- OH-terminated α-cristobalite SiO$_{2}$(101) with 4.9 OH nm⁻² as single silanols, reaction O-GaMe2* + NH2 → O-GaMe(CH2)* + NH3 (hydrogen abstraction by a radical; following O-H* + GaMe3 → O-GaMe2* + CH4; the grafted Ga is bonded to one O and one OH of the surface), 1.63 nm² cell: transition-state theory on HSE06-D3(BJ)//r²SCAN+rVV10 (remark: not checked against measurements; a lower path may exist; depends by tenths of an eV on whether the radical is hydrogen-bonded; depends on whether the radical takes a hydrogen bond) log10(r/s⁻¹) per free site from the gas at 1 Torr and 100 °C 0.9, log10(r/s⁻¹) per free site from the gas at 1 Torr and 200 °C 1.3, log10(r/s⁻¹) per free site from the gas at 1 Torr and 300 °C 1.5, log10(r/s⁻¹) per free site from the gas at 1 Torr and 400 °C 1.8, log10 k for the surface reaction of the adsorbed reactant (k in s⁻¹, 100 °C) 4.4, log10 k for the surface reaction of the adsorbed reactant (k in s⁻¹, 200 °C) 6.1
- Si(111) with one H on each top Si atom, etch step (*Si)SiH(OH)2 + H2O(g) → *SiH + SiH(OH)3(g) (H2O breaking the last Si-Si back bond), 1.15 nm² cell: transition-state theory on r²SCAN+rVV10 (remark: this method missed its lab check on barriers) log10(rate/s⁻¹) per free site, from the gas at 1 Torr and 25 °C -12.9, log10(rate/s⁻¹) per free site, from the gas at 1 Torr and 250 °C -6.5, log10(rate/s⁻¹) per free site, from the gas at 1 Torr and 600 °C -3.0, log10 k (k in s⁻¹) at 25 °C, starting from the adsorbed state -9.2, log10 k (k in s⁻¹) at 250 °C, starting from the adsorbed state -0.1, log10 k (k in s⁻¹) at 600 °C, starting from the adsorbed state 4.8
- chlorine-terminated Si(001)-2×1 surface with one germanium atom just beneath the reaction site, reaction GeH4(g) + Cl* → H* + GeH3Cl(g) (exchange with a surface group; the two bonds swap partners) at a surface Si atom, 2.36 nm² cell: transition-state theory on rev-vdW-DF2//r²SCAN+rVV10 (remark: not checked against measurements) log10(rate/s⁻¹) per free site from the gas at 1 Torr, 400 °C -8.1, log10(rate/s⁻¹) per free site from the gas at 1 Torr, 600 °C -5.5, log10(rate/s⁻¹) per free site from the gas at 1 Torr, 800 °C -3.8, log10(rate/s⁻¹) per free site from the gas at 1 Torr, 1000 °C -2.6